Q: What does r²SCAN give for trigonal Li17Ag3Sn6 in P31m?
A: The states at Fermi level with spin-orbit coupling is 0.25 per eV per atom.

Task: estimate the r²SCAN result for orthorhombic NdPdGe2 in Cmcm.
Answer: mean interband ε2 from 800 to 2500 nm 32

Task: estimate the r2SCAN+U+rVV10 result for hexagonal RbVBr3 in P63/mmc.
Answer: largest spin moment within a sphere 2.53 μB and best other order less best altermagnet -0.9 meV per magnetic atom
Experimentally, RbVBr3 (P63/mmc) has an ordered moment of 1.53 μB (for V, neutron diffraction).

Task: estimate the r2SCAN+U result for Li2MnIrO6 in C2.
Answer: electron density of states mass 6.4 m_e, effective density of conduction states at 300 K 4.1e+20 per cm³, distance to the next conduction band of its spin 0.22 eV, hole mass 4.0 m_e, hole density of states mass 6.5 m_e and effective density of valence states at 300 K 4.1e+20 per cm³

Q: What does r²SCAN give for orthorhombic TiCrMn in Imma?
A: The interband ε2 (0.5 eV) is 41, the interband ε2 (0.75 eV) is 40, the interband ε2 (1 eV) is 45, the interband ε2 (1.25 eV) is 44, the interband ε2 (1.5 eV) is 41 and the interband ε2 (2 eV) is 37.

Task: estimate the r2SCAN+rVV10 result for tetragonal La2SnSb4 in P-4m2.
Answer: mean Bader basin volume (La) 23.8 Å³, mean Bader basin volume (Sn) 32.5 Å³ and mean Bader basin volume (Sb) 35.3 Å³

Task: estimate the r²SCAN result for YIr2Ge2 in P4/nmm.
Answer: resistivity times mean free path along worst axis 46.9 ×10⁻¹⁶ Ω m²

Task: estimate the r²SCAN result for orthorhombic Pd5CuAu6 in Cmmm.
Answer: mean Bader charge (Pd) 0.09 e, mean Bader charge (Cu) 0.45 e and mean Bader charge (Au) -0.15 e

Q: What does r2SCAN+rVV10 give for rhombohedral Rb3Na2AuSb2 in R-3m?
A: The electron mass (in the ab plane) is 0.29 m_e and the electron mass (along c) is 0.15 m_e.

Task: estimate the r²SCAN result for tetragonal MgHf4In5 in P4/mmm.
Answer: electrons per atom (filled shells, Hf 5d) 3.1, band centre from the Fermi level (filled shells, Hf 5d) -1.80 eV, electrons per atom (filled shells, In 5s) 1.1, band centre from the Fermi level (filled shells, In 5s) -6.20 eV, electrons per atom (filled shells, In 5p) 2.4 and band centre from the Fermi level (filled shells, In 5p) -3.15 eV

Q: What does r2SCAN+U+rVV10 give for rhombohedral TlCo2CrCl8 in R-3?
A: The volume is 23.4 Å³/atom.

Task: estimate the r²SCAN result for hexagonal Sc3Zr3NiTe2 in P-62m.
Answer: volume 21.1 Å³/atom

Task: estimate the r²SCAN result for orthorhombic ScNiRhAu in Pmmm.
Answer: nearest neighbours (Ni–Au) 2.69 Å and nearest neighbours (Sc–Rh) 2.69 Å

Task: estimate the r²SCAN result for hexagonal Hf2Fe3Sn in P63/mmc (remark: metallic, and in good metals electrons carry most of the heat).
Answer: bulk over shear modulus 1.81, longitudinal sound speed 4.56 km/s, transverse sound speed 2.57 km/s, mean sound speed 2.86 km/s, Debye temperature 338 K and minimum lattice thermal conductivity 0.85 W/(m K)

Task: estimate the r²SCAN result for Ca2RhCu3Ga4 in P-4m2.
Answer: volume 17.4 Å³/atom

Q: What does HSE give for orthorhombic CuRhIrS4 in Imma?
A: The calculated band gap is 0.00 eV.